Simulation summary

ordered Ge0.25Si0.75 (space group P-4m2, tetragonal), +2.4% equibiaxial strain in (100) by GFN1-xTB (tight binding) → lowest zone-centre optic mode frequency (negative when imaginary) 106.8 1/cm
6H-silicon carbide (space group P6_3mc, hexagonal), initially P63mc by PBEsol → lowest zone-centre optic mode frequency (negative when imaginary) 139.7 1/cm, direction-averaged optical dielectric constant 7.196; vs measured: electronic permittivity 6.7 (6H, 300 K)
TaNb4CN4 (space group P3m1, trigonal) by PET-OMAD-S (machine-learned potential) → lowest zone-centre optic mode frequency (negative when imaginary) 87.18 1/cm
alpha-Sr3P2O8 (space group R-3m, rhombohedral), +1.6% equibiaxial strain in (0001) by LDA → lowest zone-centre optic mode frequency (negative when imaginary) 46.69 1/cm, direction-averaged optical dielectric constant 3.211, static refractive index n(0) averaged over directions 1.792, optical birefringence (extraordinary minus ordinary) 0.011
ordered AlTe0.25Se0.25S0.5 (space group P3m1, trigonal), at p = 6 GPa by PET-OMAD-S+D3(BJ) (machine-learned potential) → lowest zone-centre optic mode frequency (negative when imaginary) 31.97 1/cm
YHf2Nb (space group Pmm2, orthorhombic) by PBE → lowest zone-centre optic mode frequency (negative when imaginary) 55.55 1/cm
scandium borate (space group Pmmn, orthorhombic) by MACE-MPA-0 (machine-learned potential) → lowest zone-centre optic mode frequency (negative when imaginary) 128.7 1/cm
wurtzite indium nitride (space group P6_3mc, hexagonal) by PBEsol → lowest zone-centre optic mode frequency (negative when imaginary) 83.66 1/cm
Ba2ZrTiO6 (space group P4/mmm), +0.5% biaxial strain in the (100) plane by PBEsol → lowest zone-centre optic mode frequency (negative when imaginary) -294.9 1/cm
H2HfTeO6 (space group R-3) by r2SCAN → lowest zone-centre optic mode frequency (negative when imaginary) -1430 1/cm
MgCdPI (space group P3m1, trigonal), -1% equibiaxial strain in (0001) by PBEsol+D3(BJ) → lowest zone-centre optic mode frequency (negative when imaginary) 33.02 1/cm
beta-copper(I) chloride, +0.5% equibiaxial strain in (0001) by SevenNet-l3i5 (machine-learned potential) → lowest zone-centre optic mode frequency (negative when imaginary) 31.44 1/cm
LiNbO3-type magnesium metasilicate, -1.6% strain applied along the [1-100] axis by rigid-ion Morse (force field) → lowest zone-centre optic mode frequency (negative when imaginary) 203.8 1/cm
MnFe (space group P4/mmm), -4.5% biaxial strain in the (100) plane, other dimensions held by PBEsol (remark: doubtful) → lowest zone-centre optic mode frequency (negative when imaginary) 201.4 1/cm
ordered GeS0.5Te0.5 (space group Pm, monoclinic), [001]–[010] shear strain: +1.5% by PBEsol → lowest zone-centre optic mode frequency (negative when imaginary) 58.48 1/cm
RuNi3Si4 (space group Pm) by GFN1-xTB (tight binding) → lowest zone-centre optic mode frequency (negative when imaginary) 82.30 1/cm
Cr3GaO (space group Pm-3m) by vdW-DF-cx → lowest zone-centre optic mode frequency (negative when imaginary) -78.01 1/cm
WSSe, two-dimensional structure by CHGNet 0.3.0 (machine-learned potential) → lowest zone-centre optic mode frequency (negative when imaginary) 161.8 1/cm
TaSi (space group Cmmm, orthorhombic) by PBE → lowest zone-centre optic mode frequency (negative when imaginary) -74.14 1/cm
SrZrO2Se (space group P4/mmm, tetragonal), at the lattice parameters of SrZrO2S by PBEsol → lowest zone-centre optic mode frequency (negative when imaginary) -167.5 1/cm, direction-averaged optical dielectric constant 6.434, static refractive index n(0) averaged over directions 2.536
ordered Mg0.5Zn0.5Se (space group P3m1, trigonal) by LDA → lowest zone-centre optic mode frequency (negative when imaginary) 50.92 1/cm, direction-averaged optical dielectric constant 6.027
Na2Mg3Te4 (space group P-43m, cubic) by LDA → lowest zone-centre optic mode frequency (negative when imaginary) 53.32 1/cm
L12 lanthanum tristannide (space group Pm-3m, cubic) by r2SCAN → lowest zone-centre optic mode frequency (negative when imaginary) 40.15 1/cm
Si8C5Ge3 (space group Pm, monoclinic) by SevenNet-l3i5 (machine-learned potential) → lowest zone-centre optic mode frequency (negative when imaginary) 78.28 1/cm